Simulation summary

crystal	space group	system	functional	remark	surface energy γ [J/m²]
TiSiO4	Pmn21	(100) surface, 8.5 Å film	r2SCAN	doubtful: it includes the strain energy of another functional's geometry	1.6
Na2MgPb	P63/mmc	(10-10) surface, 8.9 Å film	PBE	-	0.5
AgTlSe	Pnma	(010) surface, 4.7 Å film	PET-OMAD-S (machine-learned potential)	-	0.3
orthorhombic W-Re compound W3Re(010)	#71	6.6 Å thick layer	EAM (force field)	-	2.3
orthorhombic iron nickel boride (FeNi3B4)	#38	(010) face, 5.7 Å thick layer	SevenNet-l3i5 (machine-learned potential)	-	2.2
alpha-cristobalite GeO2	P41212	(001) surface, 7.2 Å film	SevenNet-0 (machine-learned potential)	-	1.4
monoclinic Au-Cu-Al compound AuCuAl2(100)	#11	6.2 Å thick layer	PET-MAD-S 1.6 (machine-learned potential)	-	1.2
trigonal ordered Cd0.25Zn0.75S(11-20)	#156	7.8 Å thick layer	PET-OMat-S+D3(BJ) (machine-learned potential)	-	0.6
trigonal HgCdSTe(11-20)	#156	8.7 Å thick layer	PBEsol	-	0.1
Cu3Au-type Pt3Mn(111)	-	6.8 Å thick layer	r2SCAN	-	1.8
orthorhombic zirconium platinum silicide (ZrPtSi)	#62	(001) face, 7.6 Å thick layer	PET-OMAD-S (machine-learned potential)	-	2.4
trigonal cobalt aluminum silicide (Co2AlSi2)	#164	(0001) face, 13.9 Å thick layer	PBEsol	doubtful: it includes the strain energy of another functional's geometry	1.9